Simulation summary

## Mn2FeNiN (P4/mmm, tetragonal)
DFT (r2SCAN) results
shear elastic modulus: 96.7 GPa
Young's modulus: 244 GPa
Poisson ratio (ν): 0.26
mass density: 6.84 g/cm3
bulk modulus: 169 GPa
AU: 0.21

## Zr2CuSi2 (C2/m, monoclinic)
DFT (r2SCAN) results
unscreened free-electron (Drude) plasma energy: 3.26 eV
smallest eigenvalue of the unscreened plasma frequency tensor: 2.86 eV
lowest plasmon excitation energy: 18.02 eV
solar absorptance αs (opaque): 48 %
light transmittance τv of a 10 nm layer: 24 %
hyperbolic bandwidth: 0.00 eV

## SrTiIr2Al (I-4m2)
DFT (r2SCAN) results
electronic density of states at the Fermi level N(EF): 0.49 per eV per atom

## RaYCuFeO5 (P4mm, tetragonal)
r²SCAN+U results
VB1–VB2 splitting in the spin channel of the VBM: 0.76 eV

## Ca2AgZn4Si3 (P-4m2, tetragonal)
DFT (r2SCAN) results
shear elastic modulus: 41.9 GPa
Young's modulus: 106 GPa
Poisson ratio (ν): 0.27
mass density: 4.87 g/cm3
bulk modulus: 76.1 GPa
AU: 0.12

## Y2Co3Ni (R-3m, rhombohedral)
DFT (r2SCAN) results
interband ε2 at 3 eV: 15
interband ε2 at 5 eV: 7.2

## Na2CaEuF8 (I-4m2, tetragonal)
r²SCAN shifted to the HSE06 gap results
theoretical absorption onset relative to the band gap: 0.23 eV
optical absorption edge at 10 μm⁻¹ (direct transitions only): 0.87 eV
α_dir(589 nm): 9.1 per μm
η_max of an ideal 0.5 μm thick solar cell (direct transitions only): 15.5 %

## Cs3Tb2DyTe6 (C2/m, monoclinic)
r²SCAN+rVV10 results
remark: 4f levels left out
E_above_hull: 2 meV per atom
mass density: 5.86 g/cm3
ΔHf (incl. SOC): -1.653 eV/atom

## YIrPO (P4/nmm, tetragonal), 193Ir Mössbauer parameters
DFT (r2SCAN) results
isomeric shift of iridium referred to Ir metal: -0.41 mm/s

## ScMg5Ag4 (P4/mmm, tetragonal)
DFT (r2SCAN) results
E_f: -0.2 eV/atom

## CuAu14Si (Amm2, orthorhombic)
DFT (r2SCAN) results
ħω_p: 5.06 eV
r.m.s. Fermi speed: 7.54 ×10⁵ m/s
product of electrical resistivity ρ and carrier mean free path λ: 15.6 ×10⁻¹⁶ Ω m²
ħω_p,min: 4.83 eV
maximum plasma frequency: 5.43 eV
resistivity × MFP along the best axis: 13.9 ×10⁻¹⁶ Ω m²

## Y3Cu4Si4 (Immm)
DFT (r2SCAN) results
interband ε2 at 3 eV: 17
interband ε2 at 5 eV: 9.7

## MgFe2NiC (P4/mmm, tetragonal)
DFT (r2SCAN) results
3d-projected local density of states at the Fermi level per eV per iron atom: 0.58
3d-projected local density of states at the Fermi level per eV per nickel atom: 0.43
2p-projected local density of states at the Fermi level per eV per carbon atom: 0.13

## Ca2Mg2Zn15 (R-3m, rhombohedral)
DFT (r2SCAN) results
3d-projected local density of states at the Fermi level per eV per calcium atom: 0.67
3d-projected local density of states at the Fermi level per eV per zinc atom: 0.008

## ordered Zr0.125Ti0.875N (Fm-3m, cubic)
DFT (r2SCAN) results
K0: 290 GPa

## CsCl-type MnZn
DFT (r2SCAN) results
average Bader charge of Mn: 0.40 e
average Bader charge of Zn: -0.40 e

## Li2WBr6 (R-3, rhombohedral)
hybrid DFT (HSE06) results
theoretical Eg^dir: 1.25 eV

## ZrPdCu4 (F-43m, cubic)
DFT (r2SCAN) results
K0: 169 GPa

## bismuth orthoborate (P2_1/c, monoclinic)
DFT (r2SCAN) results
zz component of the Bi electric-field-gradient tensor in its principal axis system: -34.9 ×10²¹ V/m²
bismuth electric field gradient (EFG) asymmetry parameter: 0.14
magnitude of the Bi quadrupole coupling constant: 356 MHz
highest NQR transition frequency for Bi: 59.2 MHz
zz component of the B electric-field-gradient tensor in its principal axis system: 3.10 ×10²¹ V/m²
boron electric field gradient (EFG) asymmetry parameter: 0.03

## C10H4Br2N4S4 (P2_1/c, monoclinic)
r²SCAN+rVV10 results
electron band mass: 1.90 m0

## SrRh2Ga (R-3m, rhombohedral)
DFT (r2SCAN) results
electronic density of states at the Fermi level N(EF): 0.50 per eV per atom

## EuZn2As2 (P-3m1, trigonal), 151Eu Mössbauer parameters
DFT (r2SCAN) results
isomer shift (IS) at the Eu site relative to EuF3: -10.9 mm/s
electric quadrupole interaction parameter eQV_zz for europium: -0.88 mm/s
zz component of the Eu electric-field-gradient tensor in its principal axis system: -0.70 ×10²¹ V/m²
europium electric field gradient (EFG) asymmetry parameter: 0.00

## BaLaAg3 (Cmcm, orthorhombic)
DFT (r2SCAN) results
5d-projected local density of states at the Fermi level per eV per barium atom: 0.60
5d-projected local density of states at the Fermi level per eV per lanthanum atom: 1.36
4f-projected local density of states at the Fermi level per eV per lanthanum atom: 0.12
4d-projected local density of states at the Fermi level per eV per silver atom: 0.030

## Li2CdCoF6 (R3, rhombohedral)
hybrid DFT (HSE06) results
theoretical Eg^dir: 4.47 eV

## TlSrPuCl6 (P-31c, trigonal)
r²SCAN+U results
n(Cl 3p) per atom summed over filled states: 5.5
chlorine 3p band centre (filled states only, valence band top at zero): -2.68 eV

## Na2ZnSbH (P2_1/m, monoclinic)
DFT (r2SCAN) results
atomic volume: 22 Å³ per atom

## In2MoO4(TeO3)2 (P21/c)
r²SCAN + SOC results
spin-splitting energy ΔE (VB): 0.00 meV
valence-band linear Rashba/Dresselhaus spin-splitting coefficient: 0.00 eV Å
energy separation of the spin-split conduction bands: 0.00 meV
k-linear conduction-band spin-splitting coefficient: 0.00 eV Å

## La2Ni3RhGa4 (P-4m2, tetragonal)
DFT (r2SCAN) results
ε1 at 633 nm: -4.2
imaginary part of the dielectric function at 633 nm: 21

## CsGaZrBr6 (P-31c)
hybrid DFT (HSE06) results
theoretical E_gap: 2.9 eV

## Zr3RhIr2 (Immm, orthorhombic)
DFT (r2SCAN) results
D(EF) with spin-orbit interaction: 0.45 per eV per atom
E_coh with spin-orbit coupling: 6.76 eV/atom

## double perovskite Gd2MgIrO6
DFT (r2SCAN) results
E_above_hull: 13 meV per atom
cohesive energy (E_coh): 6.14 eV/atom
mass density: 8.90 g/cm3
ΔHf (incl. SOC): -2.758 eV/atom

## K5UBr8 (I-4, tetragonal)
r²SCAN+U results
magnitude of the U spin magnetic moment with spin-orbit coupling: 2.72 Bohr magnetons
total spin moment (SOC included): 2.90 μB per formula unit